First-principles data

amorphous InGaZnO4 of low density (4.75 g/cm³), Zn atom (bonded to 3 O; to 4 O without the defect; 3.12 Å from the defect) at an O vacancy holding one H (charge +1; as H on metal; the missing O was bonded to 1 In and 3 Zn; nearest metals Zn at 1.9 Å, In at 1.9 Å, Zn at 2.0 Å, Zn at 3.1 Å and Zn at 3.2 Å)
functional: LAK on r2SCAN geometries
remark: such values missed their lab check; a learned potential made the glass
⁶⁷Zn quadrupole coupling constant (C_Q): 47.3 MHz

α-quartz SiO2 (P3221), As on Si's site next to interstitial F, in its lowest form at each charge
functional: DD-r2SCAN
remark: the supercell may bias an open shell's anisotropy; not checked against measurements
∂E^f/∂ε_biax, (001) plane, tensile ε > 0, q = +1, EF = VBM: -23 meV/%
minimum ∂E_form/∂ε over orientations, uniaxial tension along [100] with lateral relaxation, charge state +1, Fermi level at Ev: -30 meV/%
strain coefficient of the formation energy (tension positive) for uniaxial loading along [100] with free lateral relaxation, most positive over orientations, charge +1, Fermi level at EV: 10 meV/%